Calculated properties

At the transition-state theory on ωB97M-V//r2SCAN+rVV10 level, the etch step (*O)Si(CH3)3 + HCl(g) + H2O(g) → (*O)SiCl(CH3)2 + CH4(g) + H2O(g) (HCl replacing CH3, with H2O as the proton's relay) on (101) surface of α-cristobalite SiO2 bearing 2.4 trimethylsiloxy and 2.4 OH groups per nm² (periodic surface cell, 1.63 nm² in area) (remark: r2SCAN+rVV10 missed its lab check on barriers; a higher saddle may lie on the way) shows a log10 of the rate coefficient in s⁻¹ for crossing the activation barrier from the adsorbed state, 25 °C of -27.3, a log10 of the rate coefficient in s⁻¹ for crossing the activation barrier from the adsorbed state, 250 °C of -10.2 and a log10 of the rate coefficient in s⁻¹ for crossing the activation barrier from the adsorbed state, 600 °C of -1.0. According to transition-state theory on ωB97M-V//r2SCAN+rVV10, the reaction SiCl2(g) + H* → SiHCl2* (insertion in a surface bond) at a surface Si atom on H-covered Si(001)-2×1, strained by −3.0% in its plane (2.22 nm² cell) (remark: not checked against measurements) has a lg(k/s⁻¹), adsorbed state → TS, at 800 °C of 9.1 and a lg(k/s⁻¹), adsorbed state → TS, at 1000 °C of 9.6. At the transition-state theory on r2SCAN+rVV10 level, the reaction Cl* + H* → HCl(g) (recombinative desorption) at neighbouring atoms of two dimers in one row (Si-Cl and Si-H) on H-terminated Si(001)-(2×1) apart from the reaction site, with one subsurface Ge atom directly below the reaction site (slab model with a 2.36 nm² lateral cell) (remark: this method missed its lab check on barriers; the products lie above the transition state) shows a decadic logarithm of the kinetic constant for passing over the barrier, k in s⁻¹, at 400 °C of -8.2, a decadic logarithm of the kinetic constant for passing over the barrier, k in s⁻¹, at 600 °C of -3.1, a decadic logarithm of the kinetic constant for passing over the barrier, k in s⁻¹, at 800 °C of 0.1 and a decadic logarithm of the kinetic constant for passing over the barrier, k in s⁻¹, at 1000 °C of 2.3. At the transition-state theory on r2SCAN+rVV10 level, the reaction N-WCl4* + NH3 → N-WCl3(NH2)* + HCl (co-reactant's ligand exchange; following N-H* + WCl5 → N-WCl4* + HCl; the grafted W is bonded to one N of the surface; one surface proton has also moved) on β-Si3N4(0001) bearing 6.0 NH2 groups and 6.0 NH groups per nm² (slab model with a 1.50 nm² lateral cell) (remark: this method missed its lab check on barriers; the products lie above the transition state) shows a lg(k/s⁻¹), adsorbed state → TS, at 400 °C of 3.5. According to transition-state theory on rev-vdW-DF2//r2SCAN+rVV10, the reaction Si2H6(g) → SiH3* + SiH3* (dissociative adsorption; SiH3 goes to the P atom and SiH3 to the Si atom) at the two atoms of one dimer (bare Si and bare P) on 2×1-reconstructed Si(001), otherwise H-terminated (slab model with a 2.36 nm² lateral cell) (remark: r2SCAN+rVV10 missed its lab check on barriers) has a lg(k/s⁻¹), adsorbed state → TS, at 800 °C of 10.3 and a lg(k/s⁻¹), adsorbed state → TS, at 1000 °C of 10.7. According to transition-state theory on HSE06-D3(BJ)//r2SCAN+rVV10, the ligand transfer F* + AlCl(CH3)2 → Cl* + AlF(CH3)2, which hands Cl to a top Ca atom (originally bonded to 7 F) on CaF2 (111) surface (periodic surface cell, 1.52 nm² in area) (remark: r2SCAN+rVV10 missed its lab check on barriers; a higher saddle may lie on the way; a lower path may exist; the products lie above the transition state) has a log10 of the rate coefficient in s⁻¹ for crossing the activation barrier from the adsorbed state, 150 °C of 1.5, a log10 of the rate coefficient in s⁻¹ for crossing the activation barrier from the adsorbed state, 250 °C of 3.6 and a log10 of the rate coefficient in s⁻¹ for crossing the activation barrier from the adsorbed state, 350 °C of 5.1.